Calculated properties

FeCo2B (Pnma), (210) surface / DFT-r2SCAN / γ_surf 2.74 J m-2
BiMg2O4 (Fd-3m) / DFT-r2SCAN / theoretical density 6.19 g/cm3 / E_hull (compound itself excluded from the hull) 59 meV per atom / E_coh 4.55 eV/atom
Na2Ni3O5 (P-1) / r2SCAN+U / G 91 GPa / Young's modulus E 225 GPa
Nb2SiC (No. 194) / DFT-r2SCAN / bulk modulus B 217 GPa
WSi (No. 198) / DFT-r2SCAN / net magnetic moment μ 0.00 Bohr magnetons per atom
ilmenite-type SnMgO3 / DFT-r2SCAN / atomic volume 11.3 Å3/atom
CoFe4Th (No. 187) / DFT-r2SCAN / atomic volume 15.2 Å3/atom
ordered Hf1.5Zr0.5C (No. 166) / DFT-r2SCAN / formation energy -0.76 eV/atom
(111) TlTi3C surface (No. 221) / DFT-r2SCAN / work function φ 4.49 eV
InTe5 (Cm) / r2SCAN+rVV10 / atomic volume 31.3 Å3/atom
Sr2Ni8P (Amm2) / DFT-r2SCAN (remark: the magnetic order is undecided) / net magnetic moment μ 0.21 Bohr magnetons per atom
In2Te2Se (No. 9) / r2SCAN+rVV10 / G 13 GPa / Young's modulus E 32 GPa
Li3OCl (No. 194) / DFT-r2SCAN / theoretical density 1.66 g/cm3 / E_hull (compound itself excluded from the hull) 189 meV per atom / E_coh 3.60 eV/atom
CoSb2O3Br2 (No. 2) / r2SCAN+U+rVV10 / site magnetic moment (max.) 2.55 μ_B / saturation magnetic polarisation Js 0.00 T / FM stabilisation energy against the most favourable competing order -4 meV per magnetic atom
AlN (F-43m) / r2SCAN+rVV10 / bulk modulus B 212 GPa [measured: AlN (4-coordinated, P63mc): bulk modulus = 194 GPa]
AlY3O6 (No. 36) / DFT-r2SCAN / net magnetic moment μ 0.00 Bohr magnetons per atom
C15 W2Hf / DFT-r2SCAN / G 102 GPa / Young's modulus E 267 GPa
SnZr3O8 (No. 215) / DFT-r2SCAN / G 45 GPa / Young's modulus E 126 GPa
(013) Y2Se3 surface (No. 70) / r2SCAN+rVV10 / γ_surf 0.61 J m-2
La12Co5In (Immm) / DFT-r2SCAN / net magnetic moment μ 0.04 Bohr magnetons per atom
SrMgP2O7 (P21/c) / DFT-r2SCAN / theoretical density 3.39 g/cm3 / E_hull (compound itself excluded from the hull) 0 meV per atom / E_coh 5.65 eV/atom
NiLa4LiO8 (No. 65) / DFT-HSE06 / formation energy -2.97 eV/atom
Au8Sr3 (No. 71) / the RPA on the volume (on r2SCAN's orbitals) / equilibrium volume V0 within the random phase approximation (RPA) 23.78 Å3/atom
Ho5Al2Bi2 (Cmce) / r2SCAN+rVV10 / theoretical density 8.78 g/cm3 / E_hull (compound itself excluded from the hull) -18 meV per atom / total DOS at the Fermi energy 0.42 per eV per atom